DFT results

At the r2SCAN+D3(BJ) level, a neutral S_Se center (site 8 of 9) in triclinic Ti2Sn3SSe9 [P1] (30-site supercell, all Δμ = 0 relative to the elemental phases) (remark: doubtful: it includes the strain energy of another functional's geometry) shows a defect formation enthalpy ΔHf of -0.3 eV. According to r2SCAN+D3(BJ)-ATM, a Pt_Si center in tetragonal Ba3SiO5 [I4/mcm] (substituted fraction x = 1/4) has a calculated largest gap near EF of 1.751 eV and a calculated E_gap (HOMO-LUMO) of 0.482 eV. At the optB88-vdW level, rhombohedral Hf2Ta3V2C7 [R3m] (remark: doubtful: it includes the strain energy of another functional's geometry) shows a formation enthalpy of -0.7 eV per atom. According to DFT-LDA, the (101) surface of CaNi4Sb2 [I4/mcm] (13.5 Å film) (remark: doubtful: it includes the strain energy of another functional's geometry) has an E_surf of 1.4 J/m^2. At the MACE-MPA-0 (machine-learned potential) level, tetragonal CoNi4 [I4/m] shows a mean atomic volume of 11 Å3/atom. According to HSE06 hybrid DFT, Rh2As2TeSe [P21] has a mean atomic volume of 18 Å3/atom. At the HSE06 hybrid DFT level, monoclinic MnPd4Pt [C2/m] (remark: not the ground state) shows a DOS near EF (about ±0.4 eV) of 0.528 states/eV per atom, a spin polarization P close to the Fermi level of -44.25 %, a maximum local spin moment of 4.477 Bohr magnetons and a mixing enthalpy with respect to C2/m MnPt5 and C2/m MnPd5 of -16.71 meV atom⁻¹. At the r2SCAN+rVV10 level, a Fe_Ir center (next to 6 Hf, 4 Ir and 2 Mg) in monoclinic MgHf5Ir6 [C2/m] (substituted fraction x = 1/12) shows a DOS near EF (about ±0.4 eV) of 0.497 states/eV per atom. According to HSE06 hybrid DFT, an Ag_Pd center (next to 12 Pd) in tetragonal CoPd3 [P4/mmm] (substituted fraction x = 1/24) has a DOS near EF (about ±0.4 eV) of 0.309 states/eV per atom, a spin polarization P close to the Fermi level of -27.42 % and a maximum local spin moment of 2.449 Bohr magnetons. At the rVV10 level, monoclinic BaAu4As2 [C2/m] shows a DOS near EF (about ±0.2 eV) of 0.286 states/eV per atom. According to HSE06 hybrid DFT, an Ag_Au center in cubic BaAu4Bi [F-43m] (substituted fraction x = 1/16) has a DOS near EF (about ±0.4 eV) of 0.262 states/eV per atom. At the TASK level, monoclinic Cd4SeTe2S [Pm] shows a hole eff. mass (directional harmonic avg.) of 0.313 m_0. According to HISS, the (11-20) facet of rhombohedral AlBAs2 [R3m] (d_slab = 5.5 Å) (remark: doubtful: it includes the strain energy of another functional's geometry) has an E_surf of 0.9 J/m^2. At the r2SCAN+D4 level, the (100) surface of NaO [Immm] (12.5 Å film) shows an E_vac − E_VBM of 3.2 eV. According to r2SCAN+D3(BJ), a Sb_As center in monoclinic AsP3 [Cm] (substituted fraction x = 1/12) (remark: doubtful) has a length of lattice vector a of 10.80 Å and a per-atom volume change ΔV/V0 of 0.654 %. At the HSE06 hybrid DFT level, an As_Mo center in A15 Mo3Al (substituted fraction x = 1/24) shows a substitution energy E_sub of 1.8 eV.